Simulation summary

1. hexagonal TaB2 (#191), vacancy-mediated migration of Bi, substitutional on the Ta site, paired with V_Ta: r2SCAN meta-GGA Bader charge of Bi in the lowest-energy configuration 1.04 e, magnetic moment of Bi in the lowest-energy state 0 μ_B, relaxation volume in the lowest-energy state 7.7 Å^3, shortest Bi–B interatomic distance in the most stable configuration 2.37 Å, shortest Bi–Ta interatomic distance in the most stable configuration 2.98 Å
2. cubic W (#229), vacancy-mediated migration of Bi, substitutional on the W site, paired with V_W: r2SCAN meta-GGA Bader charge of Bi in the lowest-energy configuration -0.20 e, magnetic moment of Bi in the lowest-energy state 0 μ_B, relaxation volume in the lowest-energy state 0.7 Å^3, shortest Bi–W interatomic distance in the most stable configuration 2.75 Å